Calculations on a C atom (bonded to 3 H and Al; C-Al 1.96 Å) of intact adsorbed AlMe3 on α-cristobalite SiO2(101) with 4.9 single silanols per nm² (coverage 0.61 per nm²) with r2SCAN on r2SCAN+rVV10 geometries yield a ground-state Bader charge of C of -0.74 e, a final-state Bader charge of C, including the core-hole charge of -1.34 e and a gain in QTAIM electron population of the adsorbate due to the core hole (exaggerates the charge transfer) of 0.06.